Computed values

When the V$_\text{Se}^{0}$ defect (site 1 of 4) in WMo$_{3}$Se$_{8}$ in P$\bar{6}$m2, No. 187 (36-atom simulation cell) is calculated with rev-vdW-DF2, the computed largest eigenvalue gap in the neighborhood of the Fermi level is 0.747 eV and the computed ε(lowest unoccupied) − ε(highest occupied) is 0.747 eV. Measurements on undoped AlN (P63mc) find a band gap of 6.02 eV. We ran DFT-PBEsol on the C$_\text{N}$ defect in w-AlN (doped with 12.5% carbon and biaxially strained by -0.5% in the (0001) plane) and found that its computed largest eigenvalue gap in the neighborhood of the Fermi level is 3.167 eV and its computed ε(lowest unoccupied) − ε(highest occupied) is 0.000 eV. When a neutral In-on-Al antisite (site 2 of 3) in InAl3O6 in R3 (40-atom cell) is calculated with DFT-PBEsol, the computed largest eigenvalue gap in the neighborhood of the Fermi level is 3.454 eV and the computed ε(lowest unoccupied) − ε(highest occupied) is 3.454 eV. When the Ga$_\text{Ge}$ defect in GeSi$_{2}$ in C2/m, No. 12 (12.5% Ga doping) is calculated with DFT-PBEsol, the computed largest eigenvalue gap in the neighborhood of the Fermi level is 0.283 eV and the computed ε(lowest unoccupied) − ε(highest occupied) is 0.000 eV.